Calculated properties

An In atom (bonded to 6 O; 3.41 Å from the defect) at an O vacancy holding one H (charge -1; as H on metal; the missing O was bonded to 2 In and 1 Ga; nearest metals In at 2.0 Å, In at 2.0 Å, In at 3.4 Å, In at 3.4 Å and In at 3.5 Å) in a-In-Ga-O (cation ratio In:Ga = 3:1) was studied in r²SCAN (remark: not checked against measurements; a learned potential made the glass; metals trap two of the electrons, and in HSE06 such forms are almost never as stable as charge +1; without the cell's charged background, about 0.2 eV higher per unit of positive charge; with the core hole its sign may differ), where its initial-state In 1s binding-energy shift (relative to its element's mean in the defect-free film) equals -0.11 eV and its initial-state In 1s binding-energy shift (relative to the same atom without the defect) equals -0.25 eV.
Within PBE0-D3(BJ)//ωB97X-D3(BJ), the gas-phase dissociation SiH2(vinyl) → SiH(vinyl) + H (remark: not checked against measurements) is found to have a bond dissociation energy at 0 K of 2.92 eV.
Within LAK on r2SCAN geometries, an H atom (neighbours Ga at 1.53 Å (which has 3 O); nearest O at 2.53 and 2.57 Å) at an O vacancy holding one H (charge -1; as H on metal; the missing O was bonded to 1 In and 2 Ga; nearest metals Ga at 1.6 Å, In at 1.6 Å, Ga at 2.2 Å, In at 3.1 Å and Ga at 3.6 Å) in amorphous InGaZnO4 quenched at 3 K/ps (remark: such values missed their lab check, which had only other elements; a learned potential made the glass; metals trap two of the electrons, and in HSE06 such forms are almost never as stable as charge +1) is found to have a quadrupole coupling C_Q of ²H of 0.093 MHz and a field-gradient asymmetry η of 0.02.
Na adatom on freestanding pristine h-BN monolayer, biaxially stretched by 2% was studied in HSE06+rVV10 on r2SCAN+rVV10 geometries (remark: the same calculation in r2SCAN+rVV10 missed its lab check), where its binding energy (at its deepest site, against the free atom, positive if bound) equals 0.14 eV and its energy relative to the free atom (at the transition state for passing through) equals 9.33 eV.
Within LAK on r2SCAN geometries, an O vacancy (charge +1; the missing O was bonded to 2 In and 2 Zn; nearest metals Zn at 1.9 Å, In at 2.0 Å, In at 2.5 Å, Zn at 3.0 Å and Ga at 3.4 Å) in amorphous phase of In-Ga-Zn-O with 1:1:2 cation stoichiometry (remark: not checked against measurements; a learned potential made the glass; this form is never the stable one in HSE06) is found to have a standard deviation of the whole ESR pattern from In, Ga and H hyperfine splittings of 313.2 mT, a standard deviation of the whole ESR pattern from In, Ga and H hyperfine splittings (without the nucleus that adds most) of 14.7 mT and a participation ratio of the spin (as a share of a cell of about 160 atoms) of 0.049.
Within HSE06 (partly with r2SCAN force constants) + T-matrix and Boltzmann transport, oxygen substituting for carbon (O_C) in 4H-CSi (4H polytype, hexagonal (h) C site, charge +1, 1 unpaired electron, no free-carrier scattering, averaged over directions) (remark: the same calculation in r2SCAN missed its lab check on dopants that give free carriers; the defect's scattering is probably a little low; leaves out scattering by the defect's spin or reorientation; from a small supercell, whose images affect the defect strongly) is found to have a lattice thermal conductivity at 300 K (1e17 defects/cm³) of 470 W/(m K), a lattice thermal conductivity at 300 K (1e18 defects/cm³) of 460 W/(m K), a lattice thermal conductivity at 300 K (1e19 defects/cm³) of 388 W/(m K) and a lattice thermal conductivity at 300 K (1e20 defects/cm³) of 218 W/(m K).
Within HISS, copper substituting for silicon (Cu_Si) in α-quartz O2Si [P3221] (net spin 3 μB at charge 0 and 2 μB at charge -1) (remark: such values missed their lab check) is found to have a vertical emission energy if radiative (electron capture at charge 0) of 5.68 eV, a vertical photoionization energy (electron release from charge -1) of 7.68 eV, a vertical emission energy if radiative (hole capture at charge -1) of 1.29 eV and a vertical photoionization energy (hole release from charge 0) of 3.30 eV.
thermal ALD of Mo on Mo(110) from MoO2Cl2, then N2H4 (doses: 10 Pa for 2 s then 100 Pa for 10 s, with 5 s purges) was studied in a mean-field microkinetic model on optB88-vdW//rev-vdW-DF2 (worse than guessing on published processes) (remark: this model missed its lab check; saturation is unsure, as dense layers rebuild the surface; no growth of Mo, with solid MoN favoured; that may be false, as this functional puts deposition too far uphill; not yet steady), where its net Mo growth per cycle (100 °C) equals 0.00 atoms/nm².
the reaction Ru(EtCp)2(g) + 5/2 (CH3)3CNH2(g) → Ru(s) + 43/4 C2H4(g) + 5/2 HCN(g) was studied in ωB97M(2) with measured sublimation enthalpies (remark: the same calculation in ωB97M-V missed its lab check), where its reaction enthalpy at 298 K equals 12.27 eV.
Within r²SCAN, an O vacancy near the interface of Si2N2O on Si(001) (2.8 Å into the amorphous Si2N2O from interface 2, at a site bonded to 2 Si) (remark: one site in one model; shallow levels aren't counted) is found to have a stable charge across the gap of Si of 0.00 e.
Within rev-vdW-DF2, HNEt2 adsorbed on bare Ir(111) (coverage 0.98 per nm², intact) (remark: the same calculation in r2SCAN+rVV10 missed its lab check) is found to have an adsorption energy (negative if bound) of -1.53 eV.
the intermediate in the aqueous cleavage of the Si-Br bond of SiH(SiH3)2-Br (a cluster model of silicon after a halogen's etch) by water (helped by HF) (3 further explicit waters, etchant at 1 mol/L, associative path; at this point: adduct) was studied in B3LYP-D4/C-PCM, where its Si-Br distance (bond to the leaving group) equals 2.772 Å, its Si-O distance (new bond) equals 1.869 Å and its angle between the new bond and the bond to the leaving group equals 176 degrees.
Within ωB97X-D3(BJ), the post-reaction complex for the gas-phase ligand metathesis Nb(CH3)3Cl2 + AlH3 → NbH(CH3)2Cl2 + AlH2(CH3) (singlet) is found to have a Al-C distance (bond that the reaction forms) of 1.95 Å and a Al-C Mayer bond order (bond that the reaction forms) of 1.11.
Within optB88-vdW//rev-vdW-DF2, CHNCH2CH2N(ads) → NCH2CH2N(ads) + CH(ads) on mixed-terminated (Al/Ni) NiAl(110) (remark: the same calculation in rev-vdW-DF2 missed its lab check) is found to have an activation barrier from the adsorbed reactant of 1.08 eV.
oxygen vacancy (V_O) close to the interface between amorphous ZrO2 and amorphous Al2O3 (0.1 Å into the amorphous Al2O3 from interface 1, total charge 0, reaction: the O vacancy + H2 → 2 H on its cations) was studied in RPBE (remark: one path at one site in one model; the H2 is bound to the site; a doubtful saddle; no saddle lies above both ends; not checked against measurements), where its reverse barrier equals 1.09 eV.
Within RPBE on r2SCAN geometries, Ir-site W in amorphous Ir45Ta55 (mean over sites) (remark: the same calculation in r2SCAN missed its lab check; a learned potential made the glass; only 2 sites gave a value; sites were chosen for an easy hop of the host's atom) is found to have an activation energy of the vacancy hop relative to Ir's own (barrier difference less binding) of 0.10 eV.
Within r²SCAN, InGaZnO4 (R3m) with Al on 6.25% of the In sites (7.7×10²⁰ cm⁻³) (crystal with Ga and Zn in separate layers, periodic array of neutral dopants, at the undoped r2SCAN lattice, site symmetry 3m) (remark: not checked against measurements) is found to have a mean nearest-neighbor distance of Al of 1.988 Å, a shortest nearest-neighbor distance of Al of 1.977 Å, a longest nearest-neighbor distance of Al of 1.998 Å, a displacement of Al from the lattice site of 0.01 Å and a mean nearest-neighbor distance of the replaced atom in the undoped host of 2.188 Å.
Within PBEsol, ZrRhP [Pnma] (r2SCAN structure, axes b < a < c) is found to have a product ρλ of resistivity and mean free path (constant mean free path, along a) of 139 ×10⁻¹⁶ Ω m², a product ρλ of resistivity and mean free path (constant mean free path, along b) of 131 ×10⁻¹⁶ Ω m², a product ρλ of resistivity and mean free path (constant mean free path, along c) of 122 ×10⁻¹⁶ Ω m² and a product ρλ of resistivity and mean free path (constant mean free path, from the conductivity's mean over directions) of 130 ×10⁻¹⁶ Ω m².
Within harmonic transition-state theory on optB88-vdW//rev-vdW-DF2, *AlH2 → *AlH + *H on the Al/Ir-terminated IrAl(110) facet (remark: the same calculation in rev-vdW-DF2 missed its lab check on barriers; a bond is so stretched that an adsorbate may be little more than its pieces) is found to have a log10 of the forward rate constant in s⁻¹ (200 °C) of 11.7, a log10 of the forward rate constant in s⁻¹ (300 °C) of 12.0 and a log10 of the forward rate constant in s⁻¹ (400 °C) of 12.2.
The reaction Hf(OiPr)4 → Hf(OiPr)3* + OiPr* (Hf(OiPr)4 = tetraisopropoxohafnium) on clean TiN(100) (1.78 nm² cell, gas at 10 Pa) was studied in transition-state theory on r2SCAN+rVV10 (remark: this method missed its lab check on sticking probabilities; the product can fall back, so it assumes a further step that takes 1 s; with estimated vibrations), where its log10 of the net rate per site in s⁻¹, ignoring competing reactions (150 °C) equals -16.6, its log10 of the net rate per site in s⁻¹, ignoring competing reactions (250 °C) equals -13.6, its log10 of the net rate per site in s⁻¹, ignoring competing reactions (350 °C) equals -11.4 and its log10 of the net rate per site in s⁻¹, ignoring competing reactions (450 °C) equals -9.9.
The etch step (*Si)2Si(OH)2 + H2O(g) → (*Si)Si(OH)3 + *SiH (H2O breaking the Si-Si back bond; once the site has reacted with 1 H2O) on Si(100)-(2×1):H with one H on each dimer atom (1.18 nm² cell) was studied in rev-vdW-DF2//r2SCAN+rVV10 (remark: not checked against measurements), where its adsorption energy before reaction (negative if bound) equals -0.46 eV and its reaction energy (from the separated reactants to the product) equals -0.77 eV.
Within transition-state theory on HSE06-D3(BJ)//r2SCAN+rVV10, dichlorobis(cyclopentadienyl)hafnium adsorbed on a full inhibitor layer of acetylacetone (enol) (bound by Hacac + NH2* → C5H7O2* + NH3; 3.4 per nm²), less one molecule per cell, on a-Si3N4 surface bearing 4.3 NH2 groups and 4.3 NH groups per nm² (1.16 nm² cell, gas at 10 Pa) (remark: not checked against measurements; one patch of a glass that a learned potential made; the slab has a lower form; with estimated vibrations) is found to have a log10 of the equilibrium fractional coverage by the intact molecule, ignoring reactions (250 °C) of -5.0.
Within B3LYP-D4/C-PCM, the fourth transition state in the aqueous cleavage of the Si-N bond of Si(SiH3)(NH2)2-NHSiH3 (a cluster model of silicon-rich nitride) by HF with H3O⁺ (3 further explicit waters, etchant at 1 mol/L, its parts already together, associative path; at this point: 2 H transfers) is found to have a Si-N distance (bond to the leaving group) of 1.866 Å and a magnitude of the imaginary frequency of 628 cm-1.
Within PW6B95-D3(BJ)//ωB97X-D3(BJ), the reactant-side complex in the gas-phase protolytic ligand exchange TaF5 + CH3CH(CH3)OH → Ta(CH3CH(CH3)O)F4 + HF (singlet) (remark: not checked against measurements) is found to have an enthalpy at 298 K relative to the separated reactants of -110.8 kJ/mol.